Task: estimate the optB86b-vdW result for a 2D form of Hf1 S4 Zr1 (space group C2/m, #12) (1-layer slab).
Answer: electron affinity 5.40 eV

Task: estimate the rev-vdW-DF2 result for a 2D form of Ge2 S1 Se1 (space group Pmc2_1, #26) (1-layer slab).
Answer: cleavage energy 0.49 J/m²

Q: What does GGA-PBE give for a silicon atom occupying an antimony lattice site (Si_Sb) in As2 In4 P1 Sb1 (space group R3m, #160) (1 in every 4 substituted) (remark: doubtful: it includes the strain energy of another functional's geometry)?
A: The substitution energy is 0.78 eV.

Q: What does rev-vdW-DF2 give for a sheet of WSSe (space group Cm) (3 layers) (remark: doubtful)?
A: The ionization energy is 5.16 eV.

Q: What does GGA-PBEsol give for Hf1 O4 S4 Ti1 Zr2 (space group C2, #5)?
A: The density is 4.738 g/cm³, the mean distance to the nearest neighbour is 2.094 Å, the lattice constant a is 7.140 Å, the lattice constant b is 11.73 Å, the lattice constant c is 5.063 Å and the β of the conventional cell is 96.61 °.

Q: What does DFT-LDA give for Al1 Ga1 P2 (space group P-4m2, #115)?
A: The volume is 20.1 Å³ per atom.

Task: estimate the PBE+D3(BJ) result for Bi2 Se1 Te2 (space group P2/m, #10).
Answer: lattice constant a 7.435 Å, lattice constant b 4.301 Å, lattice constant c 10.20 Å, density 7.866 g/cm³, mean distance to the nearest neighbour 2.984 Å and β of the conventional cell 103.2 °
When Bi2 Se1 Te2 (kawazulite, R-3m) is measured, the density is 8.08 g/cm³ (calculated from X-ray cell).

Task: estimate the PET-MAD-S 1.6 (machine-learned potential) result for Mg1 Pb1 S1 Se1(11-20) (space group R3m, #160) (film thickness 4.0 Å).
Answer: surface energy 0.27 J/m²

Task: estimate the GGA-PBE result for Au1 Ga2 (space group Fm-3m, #225).
Answer: formation energy -0.26 eV per atom

Q: What does SevenNet-0 (machine-learned potential) give for Al2 Ga1 In2 P5(11-20) (space group R3m, #160) (film thickness 4.0 Å)?
A: The surface energy is 0.52 J/m².

Task: estimate the GGA-PBE result for WMoSi4 (space group C2/m).
Answer: shortest distance between two atoms 2.602 Å

Task: estimate the GGA-PBE result for YSc4AlInN7 (space group Cm).
Answer: theoretical band gap 0.68 eV

Task: estimate the GGA-PBEsol result for SnSi3 (space group P3m1).
Answer: formation energy 0.14 eV per atom

Task: estimate the GGA-PBE result for a gallium atom occupying a silicon lattice site (Ga_Si) in willemite-II trisilicon tetranitride (1 in every 12 substituted).
Answer: substitution energy 2.96 eV

Task: estimate the SevenNet-0 (machine-learned potential) result for the (010) surface of ZrTa2C3 (space group Immm) (6.8 Å film).
Answer: surface energy 1.69 J/m²

Q: What does RPBE give for a neutral iron-on-ruthenium antisite defect (Fe_Ru) in Fe1 Ru1 S4 (space group P2/m, #10) ((010) biaxial strain ε = +1.5% (indexed on the ordered crystal's axes), 24 atoms per cell, elemental reference states) (remark: doubtful: it includes the strain energy of another functional's geometry)?
A: The formation energy is -0.09 eV.

Task: estimate the GGA-PBEsol result for a phosphorus atom occupying a sulfur lattice site (P_S) in Pb2 S1 Se1 (space group R-3m, #166) (14.3% P-doped).
Answer: lattice constant a 4.238 Å, lattice constant c 20.65 Å, mean distance from the doped site to its 6 nearest neighbours 2.889 Å and change in volume per atom -0.717 %

Task: estimate the PBE+D3(BJ) result for a neutral molybdenum vacancy (V_Mo) (site 1 of 4) in Mo1 S1 Se1 (space group P3m1, #156) (36 atoms per supercell) (remark: doubtful).
Answer: net spin moment of the cell 0.205 μB and largest spin moment on one atom 0.068 μB

Task: estimate the GGA-PBEsol result for MgO (magnesium monoxide) (space group Fm-3m, #225).
Answer: static dielectric constant 10.0
In experiments on MgO (Fm-3m), the static permittivity is 9.8 (bulk).

Task: estimate the r²SCAN result for a (110) slab of Cd2V2O7 (cadmium pyrovanadate) (space group C2/m, #12) (film thickness 5.5 Å).
Answer: ionization energy 7.58 eV

Task: estimate the SevenNet-l3i5+D3(BJ) (machine-learned potential) result for a neutral scandium vacancy (V_Sc) in Ga1 In1 N3 Sc1 (space group Imm2, #44) (30-atom supercell at -2.4% (001) epitaxial strain ({001} in tetragonal indexing), pure-element chemical potentials).
Answer: formation energy 9.36 eV

Q: What does HSE give for a sheet of Hf3S5Te?
A: The ionization energy is 5.46 eV.

Task: estimate the GGA-PBEsol result for a neutral Ge-on-Si antisite (site 2 of 5) in Ge3Si5 (space group Cm) (32-atom cell).
Answer: mean outward shift of the defect site's first shell of neighbours 0.040 Å and largest shift of a host atom 0.040 Å

Task: estimate the DFT-LDA result for a (001) slab of TiSe (titanium(II) selenide) (space group Pnma, #62) (film thickness 6.2 Å).
Answer: work function 4.17 eV